First-principles data

DFT-PBE run on TlAu3O2 (P-3m1) finished: atomic volume = 23 A^3/atom